First-principles data

We ran PBEsol on rhombohedral RuPd (No. 166) and found that its resistivity at 300 K is 13.8 μΩ cm.

We ran r2SCAN on orthorhombic Ag2CdSiS2Te2 (No. 42) and found that its highest zone-centre vibration of the computed cell is 455.9 cm⁻¹.

We ran PET-MAD-S 1.6 (machine-learned potential) on orthorhombic YSeF (No. 62) and found that its formation energy is -3.23 eV per atom.

When tetragonal ordered PdGe0.4Si0.6 (No. 123) (lattice fixed to that of Ru5Ge2Si3) is calculated with r2SCAN, the mean distance to the nearest neighbour is 2.526 Å and the mean distance from the Pd site to its first shell of neighbours is 2.712 Å.

We ran LDA (VWN) on κ-Co3AlC (Pm-3m) and found that its density of states within about 0.2 eV of the Fermi level is 0.511 states/eV per atom.

We ran r2SCAN on trigonal Ba3Hf2ZrO9 (No. 164) and found that its formation energy is -3.64 eV per atom.

When tetragonal MoNi6Zn (No. 123) is calculated with PBEsol (remark: doubtful: the average over energy may be far from the value at the Fermi level itself, and can even change the other way), the density of states within about 0.2 eV of the Fermi level is 0.403 states/eV per atom.

We ran LDA on monoclinic Zn5HgO6 (No. 12) and found that its formation energy is -1.28 eV per atom.

When trigonal Pt3SeS3Te2 (No. 156) is calculated with optB88-vdW, the calculated band gap is 0.00 eV.

When cubic CaSiF6 (No. 225) is calculated with r2SCAN+D4 (remark: without LO-TO splitting), the highest zone-center phonon frequency is 721 cm⁻¹.

We ran r2SCAN+SOC on orthorhombic HfNbMo2C4 (No. 65) and found that its density of states within about 0.2 eV of the Fermi level is 0.397 states/eV per atom.

We ran r2SCAN on tetragonal TaMoW3 (No. 107) (remark: doubtful) and found that its Drude plasma energy (along c) is 5.751 eV.